Formula & Case & Theory & Remark & Result \\
\hline
amorphous SiO2 with a surface Si-CH3 density of 4.1 nm⁻² & C atom (in a molecule with no bond to the surface; bonded to 2 C and S) of intact adsorbed PhSH, coverage 0.69 per nm² & r2SCAN ΔSCF on r2SCAN+rVV10 geometries & its lab check passed, but had no case like this; one small patch, and a learned potential made the glass & C 1s binding energy (referenced to the vacuum level of the adsorbate-free surface, calibrated to one measured line) 290.10 eV \\
bare Ru(0001) & C atom (in C8H20N2Si; bonded to N and 3 C; C-N 1.51 Å, C-C 1.52 to 1.53 Å) of reacted SiH2(NHtBu)2 (split into C8H21N2Si (on Ru) and H (on Ru)), coverage 0.63 per nm² & PBEsol ΔSCF on r2SCAN+rVV10 geometries & its lab check passed, but had no case like this; other products may be lower & C 1s core-electron binding energy (CEBE) from EF on a scale anchored to one measured line 286.06 eV \\